Compound, Symmetry, Method, Average bond length from In to its 6 closest atoms [angstrom], Average bond length from Sc to its 6 closest atoms [angstrom]
Na₃ScIn₂S₆, C2/m, PBEsol, 2.631, 2.601